wurtzite InN (P63mc) by r²SCAN -> lattice parameter along the a axis 3.551 angstrom, unit-cell parameter c 5.728 angstrom, crystallographic density Dx 6.839 g/cm3, mean NN distance 2.163 angstrom, shortest In–neighbor distance in the first coordination shell 2.163 angstrom, largest In–ligand distance in the first coordination shell 2.173 angstrom [experiment: a = 3.54 Å (wurtzite, 298 K), density = 6.88 g/cm³ (hexagonal, 298 K)]
trigonal SrSbBiO6 (P312), +3% [11-20] uniaxial strain by r²SCAN -> lattice parameter along the a axis 5.423 angstrom, unit-cell parameter c 5.329 angstrom, crystallographic density Dx 6.166 g/cm3, mean NN distance 2.077 angstrom, shortest Bi–neighbor distance in the first coordination shell 2.107 angstrom, largest Bi–ligand distance in the first coordination shell 2.132 angstrom
HgMg3S2Se2 (Pmm2) by HSE -> lattice parameter along the a axis 4.162 angstrom, b-axis lattice constant 4.168 angstrom, unit-cell parameter c 11.63 angstrom, crystallographic density Dx 4.077 g/cm3, mean NN distance 2.507 angstrom
Au2Ag8InSn (Cm) by GGA-PBEsol (remark: doubtful: the k-mesh, or the interpolation on it, may be too coarse) -> lattice parameter along the a axis 6.076 angstrom, b-axis lattice constant 9.441 angstrom, unit-cell parameter c 7.523 angstrom
1T-TaSe2 (P-3m1), +1.6% [11-20] uniaxial strain by r2SCAN+D3(BJ) -> lattice parameter along the a axis 3.488 angstrom, unit-cell parameter c 6.258 angstrom, crystallographic density Dx 8.455 g/cm3, mean NN distance 2.589 angstrom, shortest Ta–neighbor distance in the first coordination shell 2.589 angstrom, largest Ta–ligand distance in the first coordination shell 2.597 angstrom [experiment: unstrained TaSe2 (1T, P-3m1): a = 3.477, c = 6.272 Å, density = 8.569 g/cm³]
hexagonal GaBNAs (P-6m2) by HSE06+D3 -> lattice parameter along the a axis 3.267 angstrom, crystallographic density Dx 4.212 g/cm3, mean NN distance 1.886 angstrom, shortest As–neighbor distance in the first coordination shell 1.886 angstrom, largest As–ligand distance in the first coordination shell 1.886 angstrom
hexagonal Cu3Sn (P63/mmc) by r²SCAN -> lattice parameter along the a axis 5.537 angstrom, unit-cell parameter c 4.238 angstrom, crystallographic density Dx 9.129 g/cm3, mean NN distance 2.610 angstrom, shortest Cu–neighbor distance in the first coordination shell 2.572 angstrom, largest Cu–ligand distance in the first coordination shell 2.965 angstrom [experiment: Cu3Sn (phase not stated): density = 8.9 g/cm³ (298 K)]
rhombohedral ordered SnS0.4Se0.4Te0.2 (R3m), (10-10) biaxial strain, ε = +2.4% by r²SCAN -> lattice parameter along the a axis 4.199 angstrom, unit-cell parameter c 54.95 angstrom, crystallographic density Dx 5.491 g/cm3, strain along the (10-10) plane normal -1.820 %